Calculated properties

Crystal; Space group; System; Theory; Result; expt.
Mg6SeTe5; No. 164; (10-10) slab, 3.6 Å thick; PBE0@PBE; electron affinity (EA) 3.39 eV; -
SbAsO4; -; N_O (site 3 of 3) in a sheet, 1-in-16 replacement; DFT-r2SCAN; electron affinity (EA) 5.10 eV; -
Ga3As2Bi; No. 119; -; DFT-PBE; cell volume per atom 26.8 Å³/atom; -
Sb2SSeTe; No. 11; two-dimensional crystal, layer number N = 1; PBE+D3(BJ); ionization potential 5.09 eV; -
CdZnW2O8; No. 3; -; DFT-PBEsol; "length of lattice vector a 4.838 Å; length of lattice vector b 5.842 Å; unit-cell edge length c 5.004 Å"; -
Ga2PAs; No. 31; (100) slab, 5.9 Å thick; revPBE+D3; calculated lowest direct bandgap 0.353 eV; GaP0.5As0.5 (alloy, F-43m): smallest direct gap = 2.04 eV (polycrystal, 1e+17 carriers per cm³, 300 K, electroreflectance)
Li9Bi2Sb; No. 71; -; BLYP; cell volume per atom 19.3 Å³/atom; -
SiGe3N4O2; P1; neutral Ge vacancy (site 3 of 3), 30-atom cell, from the pure elements; SevenNet-l3i5 (machine-learned potential); formation energy 9.68 eV; -